Simulation summary

formula & case & theory & remark & E_ads of the molecule (negative = bound) [eV] \\
\hline
SiO2(101) (α-cristobalite, 4.9 single SiOH/nm²) & bis(cyclopentadienyl)ruthenium adsorbed, cell footprint 1.63 nm² & optB88-vdW//r2SCAN+rVV10 & not checked against measurements & -0.93 \\